Calculated properties

formula	space group	functional	DOS(E_F) [per eV per atom]
ScRuSb	P-62m	r²SCAN	0.36